DFT-r2SCAN predicts that Y2W2Ge2C (C2/m) has a CIE L* of 73, a redness (a*) of -2, a colour coordinate b* of 1 and a chroma C* of 2.
DFT-r2SCAN predicts that Sc3CuIn3Si2 (P-62m) has a CIE L* of 77, a redness (a*) of 2, a colour coordinate b* of 1 and a chroma C* of 2.
DFT-r2SCAN gives PtSnP (P2_1/c) a CIE L* of 76, a redness (a*) of 0.00, a colour coordinate b* of -2 and a chroma C* of 2.
DFT-r2SCAN gives ErS2 (P4/nmm) a CIE L* of 74, a redness (a*) of 5, a colour coordinate b* of 45 and a chroma C* of 46.
r2SCAN+U predicts that B-phase VO2 has a CIE L* of 50, a redness (a*) of 0.00, a colour coordinate b* of -1 and a chroma C* of 1.
DFT-r2SCAN gives Ti5Zn (P-62m) a CIE L* of 80, a redness (a*) of -1, a colour coordinate b* of 2 and a chroma C* of 2.
DFT-r2SCAN gives ordered Ga0.75Al0.25 (Cmmm) a CIE L* of 98, a redness (a*) of 0.00, a colour coordinate b* of 0.00 and a chroma C* of 0.00.
r2SCAN+rVV10 gives SmBi (Fm-3m) a CIE L* of 70, a redness (a*) of 0.00, a colour coordinate b* of -1 and a chroma C* of 1.
DFT-r2SCAN predicts that Sc2IrAl3 (R-3m) has a CIE L* of 80, a redness (a*) of -3, a colour coordinate b* of 14 and a chroma C* of 15.
DFT-r2SCAN gives Nb14MoSn (P4/mmm) a CIE L* of 80, a redness (a*) of 4, a colour coordinate b* of 2 and a chroma C* of 5.
DFT-r2SCAN gives BaRuIrGe2 (I-4m2) a CIE L* of 71, a redness (a*) of -2, a colour coordinate b* of 2 and a chroma C* of 3.
DFT-r2SCAN gives Pd2AuBi2 (Immm) a CIE L* of 82, a redness (a*) of 1, a colour coordinate b* of 2 and a chroma C* of 2.